Computed values

With r2SCAN, we obtain for the (100) facet of CoSnY in Pnma (film 14.4 angstroms in thickness) a mean nearest-neighbour distance of 2.618 Å, a distance between the top and bottom atomic planes of the slab of 14.23 Å and a smallest interatomic separation of 2.473 Å. With HSE06, we obtain for the (100) facet of Ga3In2Sb5 in I-4m2 (film 6.7 angstroms in thickness) a mean nearest-neighbour distance of 2.713 Å, a distance between the top and bottom atomic planes of the slab of 5.185 Å and a smallest interatomic separation of 2.656 Å. Calculations on the (001) surface of Y4RhNi in C2/c (7.6 Å film) with r2SCAN yield a mean nearest-neighbour distance of 2.732 Å, a distance between the top and bottom atomic planes of the slab of 5.671 Å and a smallest interatomic separation of 2.595 Å. Calculations on the (100) surface of Ti4MoC4 in I4/m (6.8 Å film) with r2SCAN yield a mean nearest-neighbour distance of 2.029 Å, a distance between the top and bottom atomic planes of the slab of 6.107 Å and a smallest interatomic separation of 1.950 Å. With r2SCAN, we obtain for the (11-20) facet of Au2SbSn in R-3m (film 6.1 angstroms in thickness) a mean nearest-neighbour distance of 2.784 Å, a distance between the top and bottom atomic planes of the slab of 4.124 Å and a smallest interatomic separation of 2.754 Å. Calculations on the (110) facet of Ni5Sc4Sr in P4/mmm (film 4.5 angstroms in thickness) with r2SCAN yield a mean nearest-neighbour distance of 2.472 Å, a distance between the top and bottom atomic planes of the slab of 3.113 Å and a smallest interatomic separation of 2.324 Å. With r2SCAN, we obtain for the (110) facet of Cu2SSe2Sn in Cmc21 (film 5.9 angstroms in thickness) a mean nearest-neighbour distance of 2.315 Å, a distance between the top and bottom atomic planes of the slab of 4.485 Å and a smallest interatomic separation of 2.209 Å. Calculations on a (001)-oriented slab of SnZr3 (thickness ~10 Å, Al replacing the outermost Sn atoms) with PBEsol yield a mean nearest-neighbour distance of 2.964 Å, a height difference Δz between the highest and lowest atoms of 7.487 Å and a substituent–host nearest-neighbor distance in the film of 2.926 Å. Calculations on the (110) surface of NaBa2O6I in Fm-3m (5.9 Å film) with HSE06 yield a mean nearest-neighbour distance of 2.068 Å, a distance between the top and bottom atomic planes of the slab of 5.077 Å and a smallest interatomic separation of 1.828 Å. Calculations on the (101) facet of Ga10La2Ni in I4/mmm (film 8.5 angstroms in thickness) with r2SCAN yield a mean nearest-neighbour distance of 2.611 Å, a distance between the top and bottom atomic planes of the slab of 8.008 Å and a smallest interatomic separation of 2.363 Å. Calculations on the (100) facet of Mn2O8Sn3 in C2/m (film 10.0 angstroms in thickness) with HSE06 yield a mean nearest-neighbour distance of 2.022 Å, a distance between the top and bottom atomic planes of the slab of 8.156 Å and a smallest interatomic separation of 1.952 Å. Calculations on the (010) facet of CuS2Se3Y6 in C2/m (film 17.8 angstroms in thickness) with r2SCAN yield a mean nearest-neighbour distance of 2.760 Å, a distance between the top and bottom atomic planes of the slab of 16.30 Å and a smallest interatomic separation of 2.603 Å. With r2SCAN, we obtain for the (11-20) surface of NaZr2AsTe2 in R-3m (4.0 Å film) a mean nearest-neighbour distance of 2.790 Å, a distance between the top and bottom atomic planes of the slab of 2.900 Å and a smallest interatomic separation of 2.636 Å. With r2SCAN, we obtain for the (010) facet of Al4NbNi2Ta in Cm (film 3.8 angstroms in thickness) a mean nearest-neighbour distance of 2.482 Å, a distance between the top and bottom atomic planes of the slab of 2.782 Å and a smallest interatomic separation of 2.411 Å. Calculations on the (11-20) facet of Co6FePd in P3m1 (film 3.8 angstroms in thickness) with PBEsol yield a mean nearest-neighbour distance of 2.353 Å, a distance between the top and bottom atomic planes of the slab of 2.847 Å and a smallest interatomic separation of 2.222 Å. With PBEsol, we obtain for the (100) facet of LiRbSe in P4/nmm (film 6.8 angstroms in thickness) a mean nearest-neighbour distance of 2.804 Å, a distance between the top and bottom atomic planes of the slab of 4.795 Å and a smallest interatomic separation of 2.481 Å. Calculations on the (100) surface of ScIn2AlN4 in I-4 (12.0 Å film) with r2SCAN yield a mean nearest-neighbour distance of 1.972 Å, a distance between the top and bottom atomic planes of the slab of 11.33 Å and a smallest interatomic separation of 1.794 Å. Calculations on the (10-10) facet of SSb2Sc3 in P-3m1 (film 13.6 angstroms in thickness) with r2SCAN yield a mean nearest-neighbour distance of 2.711 Å, a distance between the top and bottom atomic planes of the slab of 12.98 Å and a smallest interatomic separation of 2.453 Å. With r2SCAN, we obtain for the (11-20) facet of AlCuMo2Ru4 in R-3m (film 10.6 angstroms in thickness) a mean nearest-neighbour distance of 2.536 Å, a distance between the top and bottom atomic planes of the slab of 8.976 Å and a smallest interatomic separation of 2.476 Å. Calculations on the (110) facet of rubidium silicofluoride in Fm-3m (film 11.9 angstroms in thickness) with r2SCAN yield a mean nearest-neighbour distance of 1.968 Å, a distance between the top and bottom atomic planes of the slab of 11.16 Å and a smallest interatomic separation of 1.681 Å. With r2SCAN, we obtain for the (100) facet of GaNbZr in P4/nmm (film 9.6 angstroms in thickness) a mean nearest-neighbour distance of 2.743 Å, a distance between the top and bottom atomic planes of the slab of 7.676 Å and a smallest interatomic separation of 2.692 Å. With HSE06, we obtain for the (100) facet of N3TaZr in Pnma (film 8.6 angstroms in thickness) a mean nearest-neighbour distance of 2.068 Å, a distance between the top and bottom atomic planes of the slab of 7.788 Å and a smallest interatomic separation of 1.907 Å. With PBEsol, we obtain for the (11-20) facet of Co3Mn in P-6m2 (film 7.3 angstroms in thickness) (remark: doubtful) a mean nearest-neighbour distance of 2.371 Å, a distance between the top and bottom atomic planes of the slab of 6.527 Å and a smallest interatomic separation of 2.350 Å. Calculations on the (100) facet of GaInSrZn2 in I4mm (film 4.4 angstroms in thickness) with r2SCAN yield a mean nearest-neighbour distance of 2.696 Å, a distance between the top and bottom atomic planes of the slab of 3.175 Å and a smallest interatomic separation of 2.482 Å.